Simulation summary

PBEsol run on YSc2InN4 (space group R-3m) finished: atomic volume = 12 Å³/atom
r2SCAN run on Ti₂TaNbN₄ (space group #160), -1.6% isotropic strain within the (0001) plane finished: DOS within ~0.2 eV of EF = 0.424 states/eV per atom, strain energy Es = 7.506 meV per atom, average in-plane stress (tensile positive) = -7.342 GPa
CHGNet 0.3.0+D3(BJ) (machine-learned potential) run on Ga4TeSe2S (space group R3m), -1.2% biaxial strain in the (0001) plane finished: atomic volume = 24 Å³/atom
optB88-vdW run on ScAlO₃ (scandium orthoaluminate) (space group #155), uniaxial [0001] strain of -2.4% finished: theoretical direct band gap = 4.232 eV
MACE-MPA-0 (machine-learned potential) run on Tl₄HfSnF₁₂ (space group #164) (remark: without LO-TO splitting) finished: highest optical phonon frequency at Γ = 563 1/cm
r2SCAN run on W₂MoS₃Se₃, nanosheet, uniaxial strain of +3.6% in the sheet plane, transverse to the shortest primitive vector, no Poisson relaxation finished: theoretical direct band gap = 1.498 eV
PW91 run on In₂GaSe₂S, nanosheet finished: ionization potential = 6.1 eV
PBEsol run on CaZn₂NSb (space group #47), pressurized to 4.5 GPa finished: unit-cell parameter a = 3.232 Å, b = 4.862 Å, unit-cell parameter c = 5.256 Å, theoretical density = 6.165 g/cc, mean nearest-neighbour distance = 2.291 Å, distance from calcium to the closest atom in its first coordination shell = 2.431 Å
r2SCAN run on CsCl-type CaTl (space group Pm-3m) (remark: without LO-TO splitting) finished: highest optical phonon frequency at Γ = 131 1/cm
SevenNet-l3i5 (machine-learned potential) run on CuAu-type NiPt finished: atomic volume = 13 Å³/atom
PBEsol run on LaGaO₃ (lanthanum gallium oxide) (space group #74), +1.5% isotropic strain within the (010) plane finished: largest La–ligand distance in the first coordination shell = 2.502 Å, strain along the (010) plane normal = -1.329 %
PBE+U run on Mn2SeO4 (space group Fddd) finished: atomic volume = 13 Å³/atom
PBE run on Ca₈ZnCuO₁₀ (space group #166) finished: DOS within ~0.4 eV of EF = 0.137 states/eV per atom, spin polarization near EF = -86.82 %, highest spin moment of any atom = 0.550 Bohr magnetons
PBEsol run on PbZrO₃ (lead(II) zirconate) (space group #99), (100)-plane biaxial strain: +3.6%, cell clamped out of plane finished: electron effective mass m* = 0.36 m0
PET-OMAD-S (machine-learned potential) run on delta1-molybdenum mononitride (remark: doubtful: it includes the strain energy of another functional's geometry) finished: energy relative to the P63mc phase = 96.63 meV per atom
PET-OMAD-S (machine-learned potential) run on In₂GaN₂As (space group #156), uniaxial [0001] strain of +1% finished: strain energy Es = 0.699 meV per atom, applied uniaxial stress (σ > 0 for tension) = 1.256 GPa